Computed values

r²SCAN run on monoclinic PuSm3Pm2N6 (C2/m, no. 12) finished: distance between the nearest plutonium and nitrogen atoms = 2.45 angstrom, distance between the nearest samarium and nitrogen atoms = 2.50 angstrom, distance between the nearest promethium and nitrogen atoms = 2.54 angstrom
r²SCAN run on cubic AlPtTcTi (F-43m, no. 216) finished: distance between the nearest technetium and aluminum atoms = 2.65 angstrom, distance between the nearest titanium and platinum atoms = 2.65 angstrom, distance between the nearest titanium and technetium atoms = 2.65 angstrom
r²SCAN run on half-Heusler BiNiSc (F-43m, no. 216) finished: distance between the nearest nickel and bismuth atoms = 2.69 angstrom, distance between the nearest scandium and nickel atoms = 2.69 angstrom
r²SCAN run on SrPdGe (P21/c) finished: distance between the nearest palladium and germanium atoms = 2.44 angstrom, distance between the nearest strontium and palladium atoms = 3.05 angstrom
r²SCAN run on monoclinic Ag2CaSiF8 (P2/m, no. 10) finished: distance between the nearest silicon and fluorine atoms = 1.67 angstrom, distance between the nearest calcium and fluorine atoms = 2.18 angstrom, distance between the nearest silver and fluorine atoms = 2.35 angstrom
r²SCAN run on cubic RuFePuU (F-43m, no. 216) finished: distance between the nearest plutonium and iron atoms = 2.79 angstrom, distance between the nearest uranium and plutonium atoms = 2.79 angstrom, distance between the nearest uranium and ruthenium atoms = 2.79 angstrom
r²SCAN run on monoclinic TiBaTl2F8 (P2/m, no. 10) finished: distance between the nearest titanium and fluorine atoms = 1.84 angstrom, distance between the nearest thallium and fluorine atoms = 2.62 angstrom, distance between the nearest barium and fluorine atoms = 2.63 angstrom
r²SCAN run on Y3Ag2Zn (P4/mmm) finished: distance between the nearest yttrium and zinc atoms = 3.09 angstrom, distance between the nearest yttrium and silver atoms = 3.13 angstrom